Computed values

hcp Sr in P63/mmc by DFT-r2SCAN => D(E) averaged from about 0.2 eV below to about 0.2 eV above E_F 1.246 states/eV per atom, Fermi velocity averaged over the Fermi surface 3.052 10⁵ m/s
SrBi2O6 (strontium bismuth oxide) in P-31m by HSE06@PBE => calculated min. direct gap 2.890 eV
ordered Mg0.5Zn0.5Se in P3m1 by PBEsol on HSE06 bands+SOC => spherically averaged electron mobility μ_n (300 K) 456.7 cm²/Vs, electron mobility perpendicular to the c axis at room temperature 478.8 cm²/Vs, c-axis electron mobility at room temperature 412.5 cm²/Vs, μ_p at room temperature (isotropic average) 34.40 cm²/Vs, mobility of holes parallel to the basal plane at room temperature 42.22 cm²/Vs, μ_h (∥ c, 300 K) 18.74 cm²/Vs
B3 BeS by DFT-PBEsol => orientation-averaged phonon thermal conductivity at room temperature 183.3 W/m-K, isotopically pure lattice thermal conductivity κ_pure at room temperature, averaged over x, y and z 203.1 W/m-K
Ru-Cu-Al compound Ru2CuAl in Fm-3m by DFT-r2SCAN => volume 13.0 Å3/atom
antiperovskite Ni3InN by DFT (LDA) => volume 10.8 Å3/atom
KLaS2 (potassium lanthanum sulfide) in R-3m, +4.5% biaxial strain in the (0001) plane by DFT (LDA) => calculated min. direct gap 2.780 eV
cubic perovskite CsHgF3 in Pm-3m by DFT-r2SCAN (remark: doubtful) => orientationally averaged effective hole mass (harmonic average) 0.870 mₑ